| crystal | symmetry | system | functional | average volume per atom [Å3/atom] |
|---|---|---|---|---|
| B2AsP | Pmc21 | - | r²SCAN | 12.6 |
| tetragonal La2PtNiB2N2 | P-4m2, No. 115 | - | HSE06 | 13.6 |
| B2NP | P3m1 | +1.5% biaxial strain in the (11-20) plane | WC | 9.0 |
| rhombohedral MgCdZnSe3 | R3m, No. 160 | - | HSEsol | 25.3 |